[HSE] InSn [Pmmn]: density of states within about 0.2 eV of the Fermi level = 0.423 states/eV per atom
[HSE] La2CoNiSe6 [R-3]: density of states within about 0.2 eV of the Fermi level = 0.438 states/eV per atom
[LDA] Rh3Pt [I4/mmm, no. 139]: density of states within about 0.2 eV of the Fermi level = 1.408 states/eV per atom, mean Fermi velocity = 4.240 10⁵ m/s
[GGA-PBEsol] SrCa2Tl2As4 [C2/m, no. 12], keeping the SrCa2In2As4 lattice: density of states within about 0.2 eV of the Fermi level = 0.082 states/eV per atom
[mBEEF] δ′-NbN [P63/mmc, no. 194], +1% equibiaxial strain in (11-20): density of states within about 0.2 eV of the Fermi level = 0.190 states/eV per atom, mean Fermi velocity = 4.384 10⁵ m/s, energy relative to the unstrained cell = 5.858 meV/atom, mean in-plane stress, positive in tension = 6.647 GPa
[revTPSS] Cd4SeTe3 [Cmmm, no. 65]: density of states within about 0.2 eV of the Fermi level = 0.422 states/eV per atom
[HSE] Ni2GaGe [P63/mmc]: density of states within about 0.2 eV of the Fermi level = 0.230 states/eV per atom
[optB86b-vdW] PbCd2SeTe2 [P3m1, no. 156]: density of states within about 0.2 eV of the Fermi level = 0.143 states/eV per atom
[r²SCAN] PdNiAuIn [Pmmm, no. 47], -3% equibiaxial strain in (001): density of states within about 0.2 eV of the Fermi level = 0.285 states/eV per atom, energy relative to the unstrained cell = 21.14 meV/atom, mean in-plane stress, positive in tension = -7.707 GPa
[GGA-PBEsol] Nd2AuZnSi2 [P-6m2, no. 187], P = 2 GPa (remark: doubtful: the average over energy may be far from the value at the Fermi level itself, and can even change the other way): density of states within about 0.2 eV of the Fermi level = 2.790 states/eV per atom
[WC] YCu4Al2 [I4/mmm]: density of states within about 0.2 eV of the Fermi level = 0.382 states/eV per atom
[WC] NbMoCo2 [Cmmm]: density of states within about 0.2 eV of the Fermi level = 0.969 states/eV per atom, mean Fermi velocity = 4.090 10⁵ m/s
[LDA] YRhIn2 [Cmcm, no. 63], +1.6% equibiaxial strain in (100): density of states within about 0.2 eV of the Fermi level = 0.580 states/eV per atom, energy relative to the unstrained cell = 2.763 meV/atom, mean in-plane stress, positive in tension = 1.214 GPa
[GGA-PBEsol] TaNi2Ag [P4/mmm, no. 123], keeping the VNi2Ag lattice: density of states within about 0.2 eV of the Fermi level = 0.687 states/eV per atom
[SCAN+rVV10] fluorite-type CoSi2 [Fm-3m, no. 225], +1% equibiaxial strain in (111): density of states within about 0.2 eV of the Fermi level = 0.326 states/eV per atom, mean Fermi velocity = 7.795 10⁵ m/s, energy relative to the unstrained cell = 2.748 meV/atom, mean in-plane stress, positive in tension = 3.313 GPa
[GGA-PBEsol] HfTaGa [Ima2, no. 46]: density of states within about 0.2 eV of the Fermi level = 0.409 states/eV per atom, shear modulus (Hill average) = 103.0 GPa, Young's modulus (Hill average) = 255.7 GPa, Drude plasma energy (mean over directions) = 3.119 eV, resistivity times mean free path, ρλ (mean over directions) = 21.10 10⁻¹⁶ Ω m², Poisson's ratio (Hill average) = 0.241